Simulation summary

r2SCAN-L predicts that ordered PbCd2Se1.5Te1.5 [Cm] (at 4.5 GPa) has an effective mass of electrons of 0.33 m0.
HSE06 predicts that NaBiHf2O6 [C2/m] has an effective mass of electrons of 1.53 m0.
PBEsol predicts that CaPb2Te3 [Immm] has an effective mass of electrons of 0.15 m0.
HSE06 gives WO3 [Pbcn] (-3% biaxial strain in the (001) plane, other dimensions held) an effective mass of electrons of 0.41 m0. Experimentally, unstrained WO3 (P21/c) has an electron mass of 0.9 m_e (298 K, approximate value).
BLYP predicts that MnGe3SSe3 [Cm] (remark: not the ground state; doubtful: the gap is so narrow that the bands may be inverted) has an effective mass of electrons of 0.61 m0.
rev-vdW-DF2 gives PtS2Cl6 [P-1] an effective mass of electrons of 0.69 m0.
PBEsol gives Zn4S3Te [Pm] an effective mass of electrons of 0.16 m0.
PBEsol gives GeCO4 [I-4] an effective mass of electrons of 0.62 m0.
LDA predicts that AgF2H [R-3m] has an effective mass of electrons of 0.54 m0.
PBEsol gives Ag2InF5 [Cmcm] (+1% biaxial strain in the (010) plane, other dimensions held) an effective mass of electrons of 0.49 m0.
r²SCAN gives LiTiIrSn [F-43m] an effective mass of electrons of 0.89 m0.
r²SCAN predicts that BaGaBO4 [Pnma] has an effective mass of electrons of 0.45 m0.
rVV10 gives C6H2Cl2O4 [P21/c] ((001)-plane biaxial strain: +1%) (remark: doubtful: the cell isn't fully relaxed) an effective mass of electrons of 3.52 m0.
PBEsol gives Sc2SiO5 [Pnma] an effective mass of electrons of 1.73 m0.
mTASK predicts that ordered PbS0.25Se0.5Te0.25 [Cccm] (remark: doubtful) has an effective mass of electrons of 0.20 m0.
r2SCAN+rVV10 predicts that C16H4F10N4 [P-1] (at 2 GPa) has an effective mass of electrons of 2.37 m0.
HSE06 predicts that CaK2Se2 [P-3m1] ((10-10)-plane biaxial strain: +1.6%) has an effective mass of electrons of 0.27 m0.
HSE06 predicts that Li2KICl2 [I-42m] has an effective mass of electrons of 0.41 m0.
PBEsol+D3(BJ) predicts that Cs2ZnSi [Cmcm] ((001)-plane biaxial strain: -3%) has an effective mass of electrons of 0.46 m0.
TM predicts that LiCN [Pnma] (+1.2% [001]/[010] shear strain) has an effective mass of electrons of 1.40 m0.
r²SCAN predicts that CsRbNiF5 [Imm2] (remark: doubtful) has an effective mass of electrons of 7.93 m0.
HSE06 predicts that Na2YSbTe4 [P2/m] (remark: doubtful) has an effective mass of electrons of 0.19 m0.
LDA gives YHCl2 [P63/mmc] (+1% uniaxial strain along [1-100]) an effective mass of electrons of 0.74 m0.
AM05 gives BiPSe3 [P21/m] (lattice parameters set to BiAsSe3 values) an effective mass of electrons of 0.15 m0.
HSE06 gives MgGaSiN3 [Cc] (+2% biaxial strain parallel to (001), zero out-of-plane strain) an effective mass of electrons of 0.30 m0.
r²SCAN gives SeO2 [Fdd2] an effective mass of electrons of 0.61 m0.
MS1 gives Na4MgSi2Se6 [C2] (under uniaxial strain of -3% in the [100] direction, other dimensions fixed) an effective mass of electrons of 0.75 m0.
rev-vdW-DF2 gives Ga2Al3B3N8 [P-6m2] an effective mass of electrons of 0.72 m0.
r²SCAN gives Mg2LaZnAs3 [P63/mmc] (lattice parameters set to Mg2LaZnP3 values) an effective mass of electrons of 0.41 m0.
WC predicts that LaTaN2O [P4mm] has an effective mass of electrons of 0.17 m0.
r2SCAN+D3(BJ) predicts that C2H6Br5SeTa [Cmc21] (+1.6% biaxial strain parallel to (100), zero out-of-plane strain) (remark: doubtful) has an effective mass of electrons of 4.12 m0.
HISS gives HgS [R3m] an effective mass of electrons of 0.08 m0. Experiment gives HgS (sphalerite, F-43m) an electron mass of 0.045 m_e.